Computed values

crystal; system; theory; density of states within about 0.2 eV of the Fermi level [states/eV per atom]
TaNbC; (11-20)-oriented film, about 9 Å thick, with Hf for the outermost Ta; r²SCAN; 0.493
CaF2-type NiSi2; (111) surface, 6.2 Å film; GGA-PBE; 0.438